Calculated properties

r²SCAN+rVV10 run on mercury cadmium zinc sulfide Hg2CdZnS4 (space group I-42m) finished: bulk modulus K = 67 GPa
r2SCAN run on Y-Pt-Cu compound YPtCu (space group Pnma) finished: magnetization M = 0.0 μB per atom
AFQMC on cohesion (with the RPA's size correction) run on ordered Cs0.5Li0.5Cl (space group P4/nmm) finished: E_coh (AFQMC) = 3.47 eV atom⁻¹, correlation share of E_coh = 25.6 %
r2SCAN run on α-diniobium carbide(1 1 1) surface (space group Pnma) finished: surface formation energy = 2.9 J/m²
r2SCAN run on Sc-Ru compound Sc11Ru4 (space group Fm-3m) finished: shear elastic modulus = 24 GPa, Young's modulus = 66 GPa
r2SCAN run on scandium nickel silicide ScNiSi3 (space group Cmmm) finished: shear elastic modulus = 88 GPa, Young's modulus = 216 GPa
r²SCAN+rVV10 run on SeSi2 (space group Cmcm) finished: mean atomic volume = 23 Å³/atom
r2SCAN run on epsilon-ditungsten carbide(10-11) surface finished: work function = 4.0 eV; vs expt.: W2C (phase not stated): work function 4.58 eV (Richardson value, A = 190 A/cm2K2, thermionic emission)
vdW-DF-cx run on strontium gold antimonide Sr2AuSb (space group Fm-3m) finished: magnetization M = 0.0 μB per atom
r2SCAN run on K-Au-Tl compound KAuTl4 (space group Pmma) finished: magnetization M = 0.0 μB per atom
r2SCAN run on V-Ni-Sn compound VNi15Sn4 (space group P4/mmm) finished: crystal density = 9.57 g/cm^3, energy above the lowest-energy combination of other phases = 4 meV per atom, cohesive energy per atom = 4.52 eV atom⁻¹, density of states at the Fermi energy = 0.24 per eV per atom
r2SCAN run on MgO4Te(0 1 0) surface (space group P2/c) finished: ionization potential = 7.6 eV
r2SCAN run on Rb2S2 (space group P-62m), (10-12) surface finished: surface formation energy = 0.3 J/m²
derived from the RPA on formation and cohesion (on r²SCAN's orbitals) run on Ruddlesden-Popper Ba2O4Zr finished: RPA formation energy per O atom = -5.93 eV
r2SCAN run on Rh-Cr-Sn compound Rh2CrSn (space group I4/mmm) finished: bulk modulus K = 188 GPa
derived from DFT (r²SCAN) run on AgMg2F5 (space group Cmcm) finished: band gap of the r2SCAN starting point for G0W0 = 2.82 eV
r2SCAN run on α-Pt12Si5(0 0 1) surface finished: surface formation energy = 1.7 J/m²
r²SCAN+DMFT at 600 K with a fixed double counting, paramagnetic run on vanadium gallium carbide V3GaC (space group Cmcm) finished: DMFT gap in the paramagnetic phase = 0.0 eV, mass enhancement m*/m from DFT+DMFT = 1.24, DMFT Sommerfeld coefficient per mole of formula units = 7.1 mJ/(mol K²), largest instantaneous local magnetic moment along one axis from DMFT = 1.80 Bohr magnetons, largest long-lived local moment of the paramagnet along a single axis from dynamical mean-field theory = 0.12 Bohr magnetons
r2SCAN run on rubidium potassium magnesium hydride Rb2KMg3H9 (space group R-3m) (remark: the crystal is unstable) finished: ΔE for H2 release = 0.86 eV per molecule
HSE06 run on silver magnesium aluminum sulfide AgMg2AlS4 (space group I-42m) finished: theoretical band gap = 3.5 eV
r2SCAN run on NbVO5 (space group Pnma) finished: theoretical band gap = 2.3 eV
r2SCAN run on barium zirconium niobium oxide Ba3ZrNb2O9 (space group P-3m1) finished: ΔEf = -3.3 eV atom⁻¹
r2SCAN run on Ta2ReOs (space group Fm-3m), (110) surface finished: surface formation energy = 2.7 J/m²
r2SCAN run on manganese palladium indium antimonide Mn2Pd4InSb (space group R-3m) finished: shear elastic modulus = 28 GPa, Young's modulus = 77 GPa
r²SCAN+rVV10 run on Na4P4O12·4H2O (space group P-1), (001) surface finished: surface formation energy = 0.4 J/m²
r²SCAN+rVV10 run on La3SiTe2 (space group Fddd) finished: ΔEf = -1.6 eV atom⁻¹
r²SCAN+rVV10 run on beta-vanadium pentoxide finished: magnetization M = 0.0 μB per atom
r²SCAN+rVV10 run on silver cadmium bromide Ag2CdBr4 (space group Cmmm) finished: magnetization M = 0.0 μB per atom
HSE06 run on copper sulfide Cu7S4 (space group Pnma) finished: theoretical band gap = 0.0 eV; vs expt.: Cu1.75S (alloy, orthorhombic anilite, Pnma): optical gap 2.02 eV (direct-gap extrapolation, thermally evaporated film, Tauc plot)
r²SCAN+rVV10 run on silver metagermanate (space group P2_12_12_1) finished: bulk modulus K = 94 GPa
HSE06 run on indium tin fluoride InSnF3 (space group Cm) finished: theoretical lowest direct bandgap = 3.44 eV
r2SCAN run on cobalt rhodite (space group Fd-3m) finished: theoretical lowest direct bandgap = 1.03 eV, theoretical E_gap with SO coupling = 1.01 eV